Ag4As3SbSr2 (P-4m2)
functional: DFT (r2SCAN)
spectral position of the reflectivity minimum: 600 nm
R at the reflectance dip: 31 %

Cd2F9Fr3K (P-3m1)
functional: DFT (r2SCAN)
average Bader charge of Fr: 0.94 e
average Bader charge of K: 0.89 e
average Bader charge of Cd: 1.56 e
average Bader charge of F: -0.76 e

MgPTl (R-3m)
functional: hybrid DFT (HSE06)
theoretical band-gap energy (incl. SOC): 0.00 eV

Li4MnO6Sb (C2)
functional: r²SCAN+U
paramagnetic Curie temperature θ_p: -3.8 K